First-principles data

AFI-structured SiO2 at a temperature of 250 K and a pressure of 1 bar / PBE-D3(BJ) / energy above the quartz form 9.4 kJ/mol per T
AlPO4 with the CAN topology at 351 K and 8 bar / PBE-D3(BJ) / energy above the quartz form 10.4 kJ/mol per T